HSE06 run on SnPbS4 (I422) (remark: doubtful: it includes the strain energy of another functional's geometry) finished: E_mix (ref. PbS2 and SnS2, both I4/mcm) = 2.416 meV atom⁻¹
PET-OMat-S (machine-learned potential) run on ReSn4 (I4/mmm) finished: GH = 27.25 GPa, polycrystalline Young's modulus (Hill) = 72.62 GPa, highest Γ-point phonon frequency of the simulation cell = 178.3 cm^-1, Poisson's ratio (Voigt–Reuss–Hill average) = 0.333, polycrystalline P-wave velocity = 3.565 km/s, polycrystalline transverse sound velocity = 1.786 km/s
PET-OMat-S (machine-learned potential) run on Zn4Se2STe (Pm) finished: GH = 25.52 GPa, polycrystalline Young's modulus (Hill) = 66.01 GPa, highest Γ-point phonon frequency of the simulation cell = 269.5 cm^-1, Poisson's ratio (Voigt–Reuss–Hill average) = 0.293, polycrystalline P-wave velocity = 4.190 km/s, polycrystalline transverse sound velocity = 2.265 km/s
r²SCAN run on CaHfNi2 (P4/mmm) finished: E_form = -0.3 eV atom⁻¹
r²SCAN run on Ca2Hf3O8 (C2/m) finished: ε∞ (isotropic average) = 3.600, n∞ (orientational average) = 1.897
optB86b-vdW run on CaInGe (C2/m), in the unit cell of SrInGe finished: DOS within ~0.2 eV of EF = 0.310 states/eV per atom
PET-OMat-S (machine-learned potential) run on MnCd3Te4 (P-43m) (remark: not the ground state) finished: E_form = -0.4 eV atom⁻¹
PBEsol run on HfSe (P63/mmc) (remark: doubtful) finished: electron-phonon interaction constant lambda = 0.253
MS-PBEl run on CaLa2Zn (P4/mmm), biaxially strained by +1.6% in the (100) plane finished: volume per atom = 35 Å³/atom
HSE06 run on NaPbIrH6 (F-43m) finished: E_form = -0.2 eV atom⁻¹
r²SCAN run on CuPdIn (C2/m) finished: mass per unit volume = 10.03 g/cc, mean NN distance = 2.723 Å, lattice constant a = 8.694 Å, b-axis length = 4.039 Å, c-axis length = 5.550 Å, lattice angle β of the conventional cell = 104.6 degrees
HSE06 run on HfSH2 (R3m), in the unit cell of HfSeH2 (remark: without LO-TO splitting) finished: highest optical phonon frequency at Γ = 1406 cm^-1
MACE-MPA-0 (machine-learned potential) run on NbIr (Cmmm) finished: E_form = -0.5 eV atom⁻¹
SCAN+rVV10 run on Ra2LaMoO6 (Fm-3m), biaxially strained by -1% in the (001) plane finished: volume per atom = 16 Å³/atom
PBEsol run on La2Cr4Si3GeC2 (I4mm) finished: magnetization M = 0.1 μB per atom
PBEsol run on VIrSb (F-43m), at a pressure of 2.5 GPa finished: volume per atom = 18 Å³/atom